Calculated properties

- Bi/Pt(111) (single adatom, B step, triangular microfacet): transition-state theory on RPBE with PBEsol's prefactor (remark: the same calculation in r2SCAN+rVV10 missed its lab check on barriers) on-terrace surface-diffusion hopping rate per path at 25 °C 1.6e+08 s⁻¹, on-terrace surface-diffusion hopping rate per path at 100 °C 1e+09 s⁻¹, on-terrace surface-diffusion hopping rate per path at 250 °C 8.7e+09 s⁻¹, on-terrace surface-diffusion hopping rate per path at 400 °C 2.8e+10 s⁻¹
- single Nb atom adsorbed at a close-packed step of W(110): transition-state theory on RPBE with r²SCAN+rVV10's prefactor (remark: the same calculation in r2SCAN+rVV10 missed its lab check on barriers) on-terrace surface-diffusion hopping rate per path at 25 °C 21 s⁻¹, on-terrace surface-diffusion hopping rate per path at 100 °C 3300 s⁻¹, on-terrace surface-diffusion hopping rate per path at 250 °C 1e+06 s⁻¹, on-terrace surface-diffusion hopping rate per path at 400 °C 2.6e+07 s⁻¹
- Hf/Ag(111) (single adatom, B step, triangular microfacet): transition-state theory on PBEsol with r²SCAN+rVV10's prefactor (remark: the same calculation in r2SCAN+rVV10 missed its lab check on barriers; the adatom is metastable, as it's lower once it enters or rearranges the surface; only a scale, as the barrier is under 3 kT) on-terrace surface-diffusion hopping rate per path at 25 °C 5.3e+11 s⁻¹, on-terrace surface-diffusion hopping rate per path at 100 °C 6.4e+11 s⁻¹, on-terrace surface-diffusion hopping rate per path at 250 °C 8e+11 s⁻¹, on-terrace surface-diffusion hopping rate per path at 400 °C 9.1e+11 s⁻¹
- single Au adatom at a type-A step edge (square microfacet) of Ru(0001): transition-state theory on RPBE with PBEsol's prefactor (remark: the same calculation in r2SCAN+rVV10 missed its lab check on barriers) on-terrace surface-diffusion hopping rate per path at 25 °C 2.3e+10 s⁻¹
- a single Co adatom at a B step (with a triangular microfacet) of Ni(111): transition-state theory on r²SCAN+rVV10 with RPBE's prefactor (remark: this method missed its lab check on barriers; the adatom is metastable, as it's lower once it enters or rearranges the surface) on-terrace surface-diffusion hopping rate per path at 25 °C 1.2e+11 s⁻¹
- Sn/Au(111) (single adatom, B step, triangular microfacet): transition-state theory on PBEsol with r²SCAN+rVV10's prefactor (remark: the same calculation in r2SCAN+rVV10 missed its lab check on barriers; only a scale, as the barrier is under 3 kT) on-terrace surface-diffusion hopping rate per path at 250 °C 1.7e+11 s⁻¹, on-terrace surface-diffusion hopping rate per path at 400 °C 2.8e+11 s⁻¹
- single In adatom at a type-A step edge (square microfacet) of Re(0001): transition-state theory on RPBE with r²SCAN+rVV10's prefactor (remark: the same calculation in r2SCAN+rVV10 missed its lab check on barriers; only a scale, as the barrier is under 3 kT) on-terrace surface-diffusion hopping rate per path at 25 °C 1.7e+11 s⁻¹, on-terrace surface-diffusion hopping rate per path at 100 °C 2.5e+11 s⁻¹, on-terrace surface-diffusion hopping rate per path at 250 °C 3.8e+11 s⁻¹, on-terrace surface-diffusion hopping rate per path at 400 °C 4.8e+11 s⁻¹
- single Zn atom adsorbed at a close-packed step of Al(100): transition-state theory on RPBE with r²SCAN+rVV10's prefactor (remark: the same calculation in r2SCAN+rVV10 missed its lab check on barriers) on-terrace surface-diffusion hopping rate per path at 25 °C 84000 s⁻¹, on-terrace surface-diffusion hopping rate per path at 100 °C 3.1e+06 s⁻¹, on-terrace surface-diffusion hopping rate per path at 250 °C 2e+08 s⁻¹, on-terrace surface-diffusion hopping rate per path at 400 °C 2e+09 s⁻¹
- single Zn adatom at a type-A step edge (square microfacet) of Ir(111): transition-state theory on PBEsol with r²SCAN+rVV10's prefactor (remark: the same calculation in r2SCAN+rVV10 missed its lab check on barriers) on-terrace surface-diffusion hopping rate per path at 25 °C 1.4e+10 s⁻¹, on-terrace surface-diffusion hopping rate per path at 100 °C 3.8e+10 s⁻¹
- Zn/Ti(0001) (single adatom, B step, triangular microfacet): transition-state theory on RPBE with PBEsol's prefactor (remark: the same calculation in r2SCAN+rVV10 missed its lab check on barriers; only a scale, as the barrier is under 3 kT) on-terrace surface-diffusion hopping rate per path at 250 °C 3e+11 s⁻¹, on-terrace surface-diffusion hopping rate per path at 400 °C 4.9e+11 s⁻¹
- single Bi atom adsorbed at a close-packed step of Nb(110): transition-state theory on PBEsol (remark: the same calculation in r2SCAN+rVV10 missed its lab check on barriers) on-terrace surface-diffusion hopping rate per path at 25 °C 1.9e+07 s⁻¹, on-terrace surface-diffusion hopping rate per path at 100 °C 1.7e+08 s⁻¹, on-terrace surface-diffusion hopping rate per path at 250 °C 2.2e+09 s⁻¹, on-terrace surface-diffusion hopping rate per path at 400 °C 8.8e+09 s⁻¹
- Sb/Zn(0001) (single adatom, B step, triangular microfacet): transition-state theory on RPBE with r²SCAN+rVV10's prefactor (remark: the same calculation in r2SCAN+rVV10 missed its lab check on barriers) on-terrace surface-diffusion hopping rate per path at 25 °C 8.7e+10 s⁻¹